Simulation summary

Cs3H2F (space group Immm) by GGA-PBEsol → frequency of the lowest Γ-point optical mode (negative values denote imaginary frequencies) 38.21 1/cm, mean electronic dielectric constant ε<sub>∞</sub> 2.989, direction-averaged n(0) 1.729
Ag2 Ba1 Si2 (space group I4/mmm) by BEEF-vdW → frequency of the lowest Γ-point optical mode (negative values denote imaginary frequencies) 71.02 1/cm
Ag2 Au1 In1 (space group P4/mmm) by DFT-LDA → frequency of the lowest Γ-point optical mode (negative values denote imaginary frequencies) 82.14 1/cm
Ge1 Si5 Sn2 (space group P3m1) by GFN1-xTB (tight binding) → frequency of the lowest Γ-point optical mode (negative values denote imaginary frequencies) 28.68 1/cm
In1 Li1 Nb1 Te4 Tl1 (space group I222) by r²SCAN → frequency of the lowest Γ-point optical mode (negative values denote imaginary frequencies) -31.52 1/cm, mean electronic dielectric constant ε<sub>∞</sub> 10.75, direction-averaged n(0) 3.279
Cd3STe2 (space group Imm2), -2% biaxial strain in the (001) plane by GGA-PBEsol → frequency of the lowest Γ-point optical mode (negative values denote imaginary frequencies) 28.69 1/cm
Ag2CuZn (space group P4mm) by GGA-PBEsol → frequency of the lowest Γ-point optical mode (negative values denote imaginary frequencies) 102.0 1/cm
TiNH (space group F-43m) by BLYP → frequency of the lowest Γ-point optical mode (negative values denote imaginary frequencies) -200.8 1/cm
Cd2 Ge1 P4 Sn1 (space group I-4) by r²SCAN → frequency of the lowest Γ-point optical mode (negative values denote imaginary frequencies) 61.93 1/cm
As1 B1 Nb2 (space group P6<sub>3</sub>/mmc) by HSE → frequency of the lowest Γ-point optical mode (negative values denote imaginary frequencies) 130.8 1/cm
Ag2 In1 Sc3 (space group P4/mmm) by DFT-LDA → frequency of the lowest Γ-point optical mode (negative values denote imaginary frequencies) 79.25 1/cm
Ba6 S2 Se3 Te1 (space group C2/m) by HSE → frequency of the lowest Γ-point optical mode (negative values denote imaginary frequencies) 49.53 1/cm
Pb1 S2 Sn1 (space group P4/mmm) by PET-OMAD-S (machine-learned potential) → frequency of the lowest Γ-point optical mode (negative values denote imaginary frequencies) -88.24 1/cm
Ga5 In1 P7 Sc1 (space group R3m) by GGA-PBEsol → frequency of the lowest Γ-point optical mode (negative values denote imaginary frequencies) 16.24 1/cm
Al1 Au1 Zr1 (space group P6<sub>3</sub>/mmc), under uniaxial strain of -1.5% in the [11-20] direction by GGA-PBEsol → frequency of the lowest Γ-point optical mode (negative values denote imaginary frequencies) -85.25 1/cm
Al4 B1 Sb5 (space group Imm2) by GGA-PBEsol → frequency of the lowest Γ-point optical mode (negative values denote imaginary frequencies) 49.83 1/cm, mean κ<sub>lat</sub> (T = 300 K) 21.13 W m⁻¹ K⁻¹, directionally averaged lattice thermal conductivity at 300 K without isotope scattering 21.58 W m⁻¹ K⁻¹
Al1 B1 N2 (space group Pmn2<sub>1</sub>) by GGA-PBEsol → frequency of the lowest Γ-point optical mode (negative values denote imaginary frequencies) 280.1 1/cm, mean κ<sub>lat</sub> (T = 300 K) 75.92 W m⁻¹ K⁻¹, directionally averaged lattice thermal conductivity at 300 K without isotope scattering 77.60 W m⁻¹ K⁻¹
KCoS2 (space group R3m) by HSE → frequency of the lowest Γ-point optical mode (negative values denote imaginary frequencies) 114.3 1/cm
Cd1 Mg3 O2 S2 (space group C2), keeping the Mg<sub>3</sub>ZnO<sub>2</sub>S<sub>2</sub> lattice by r²SCAN → frequency of the lowest Γ-point optical mode (negative values denote imaginary frequencies) 85.75 1/cm, mean electronic dielectric constant ε<sub>∞</sub> 4.088, direction-averaged n(0) 2.022
Li2 S1 Te3 Tl2 (space group C2), -1% biaxial strain parallel to (001) by MACE-MPA-0 (machine-learned potential) → frequency of the lowest Γ-point optical mode (negative values denote imaginary frequencies) 34.87 1/cm
Br1 Cl3 I8 (space group P1), -1.5% biaxial strain parallel to (100) by r2SCAN+D3(BJ) → frequency of the lowest Γ-point optical mode (negative values denote imaginary frequencies) 14.20 1/cm
Pt1 V1 (space group Cmmm) by HSE → frequency of the lowest Γ-point optical mode (negative values denote imaginary frequencies) -32.78 1/cm
Au2 Cd2 Mg1 Y1 (space group P-3m1) by r²SCAN → frequency of the lowest Γ-point optical mode (negative values denote imaginary frequencies) 47.05 1/cm
As1 Cl5 Cs2 (space group I4mm) by PET-MAD-S 1.6 (machine-learned potential) → frequency of the lowest Γ-point optical mode (negative values denote imaginary frequencies) 44.44 1/cm